1. In2VO5 (space group Cmcm), (010) surface, 10.7 Å film: HISS (remark: doubtful) computed electronic band gap 0.39 eV
2. MoVPtSe6 (space group No. 8), atomically thin sheet, 2L: HSE06 computed electronic band gap 0.00 eV
3. Hf5AlPb2, (101) film, about 7 Å thick: r2SCAN computed electronic band gap 0.00 eV
4. Al3Tl3Se4Te2 (space group No. 8): HSE06+D3(BJ) computed electronic band gap 0.51 eV
5. Mg2HfZn3, (101) film, about 12 Å thick ({310} on the underlying cubic axes), with In for the outermost Mg: HSE06 computed electronic band gap 0.00 eV
6. Ru2CaS4O2 (space group No. 5): SOGGA computed electronic band gap 0.00 eV
7. BeNaP(11-20) (space group No. 187), thickness t = 3.7 Å: LDA computed electronic band gap 1.04 eV
8. Ni5Pd4Fe2 (space group No. 12): HSE06 computed electronic band gap 0.00 eV
9. LaAgZn2 (space group Pnma): HISS computed electronic band gap 0.00 eV
10. NiPS (space group P21/c): r²SCAN+rVV10 computed electronic band gap 0.00 eV
11. In6MgCa2(10-10) (space group No. 164), thickness t = 11.1 Å: HSE06 computed electronic band gap 0.00 eV
12. Cu2Ni3Ge2 (space group R-3m), (0001) surface, 12.3 Å film: r²SCAN+rVV10 computed electronic band gap 0.00 eV
13. In3NiPd(11-20) (space group No. 164), thickness t = 4.4 Å: r2SCAN computed electronic band gap 0.00 eV
14. Al4Cr(001) (space group No. 87), thickness t = 10.3 Å: LDA (remark: doubtful) computed electronic band gap 0.00 eV
15. ZnInScSe3(100) (space group No. 11), thickness t = 14.6 Å: N12 computed electronic band gap 1.07 eV
16. Cu4Ag2As2Se3S5 (space group No. 8): HSE06 computed electronic band gap 0.96 eV